Calculated properties

Calculations on GeSiO4 [P3121] (ion: Li, by: interstitial, directions: 1) with HSE06 (on a learned potential's structures, which DFT didn't relax again where its forces were small, with any size correction from that potential's own relaxations, and in HSE06's lattice) yield a migration barrier for interstitial Li along the easiest path, by HSE06 of 0.193 eV.
Calculations on AlVO4 [P-1, triclinic] (ion: Li, by: interstitial, directions: 1) with a search for hops corrected in HSE06 (with a learned potential, which alone relaxed some or all structures) (remark: here with no correction for the supercell's size) yield a migration barrier for interstitial Li along the easiest path, by HSE06 of 0.763 eV.
With HSE06 (on a learned potential's structures, which DFT didn't relax again where its forces were small, with any size correction from that potential's own relaxations, and in HSE06's lattice), we obtain for CaTi(BO3)2 [R-3, rhombohedral] (ion: Li, by: interstitial, directions: 1) a migration barrier for interstitial Li along the easiest path, by HSE06 of 0.72 eV.
Calculations on Ca4HfN4 [P-1, triclinic] (ion: Li, by: interstitial, directions: 1) with a search for hops corrected in HSE06 (with a learned potential, which alone relaxed some or all structures) yield a migration barrier for interstitial Li along the easiest path, by HSE06 of 0.826 eV.
Calculations on ZnMnTi2O6 [R3] (ion: Li, by: interstitial, directions: 1) with a search for hops corrected in HSE06 (with a learned potential, which alone relaxed some or all structures) yield a migration barrier for interstitial Li along the easiest path, by HSE06 of 1.415 eV.